r²SCAN predicts that an O atom (bonded to 1 In and 2 Zn; 3.40 Å from the defect) at an O vacancy holding one H (charge -1; as H on metal; the missing O was bonded to 2 In, 1 Ga and 1 Zn; nearest metals Zn at 1.6 Å, In at 2.0 Å, In at 2.7 Å, Ga at 3.3 Å and Zn at 3.4 Å) in low-density amorphous InGaZnO<sub>4</sub> (5.53 g/cm³) (remark: not checked against measurements; a learned potential made the glass; metals trap two of the electrons, and in HSE06 such forms are almost never as stable as charge +1; includes a lasting rearrangement of the glass; without the cell's charged background, about 0.2 eV higher per unit of positive charge; with the core hole its sign may differ) has an O 1s BE shift (initial state only) vs. mean O BE of the defect-free film of -0.46 eV and a defect-induced initial-state shift in the O 1s binding energy of the same atom of -0.52 eV.

r²SCAN predicts that an O atom (bonded to 3 In and 1 Zn; 3.23 Å from the defect) at an O vacancy holding one H (charge +1; as H on metal; the missing O was bonded to 1 In and 2 Ga; nearest metals In at 1.9 Å, Ga at 2.4 Å, Ga at 2.7 Å, Zn at 3.2 Å and Zn at 3.3 Å) in amorphous In-Ga-Zn oxide (In:Ga:Zn = 2:1:1) (remark: not checked against measurements; a learned potential made the glass; without the cell's charged background, about 0.2 eV higher per unit of positive charge; with the core hole its sign may differ) has an O 1s BE shift (initial state only) vs. mean O BE of the defect-free film of 0.32 eV and a defect-induced initial-state shift in the O 1s binding energy of the same atom of -0.19 eV.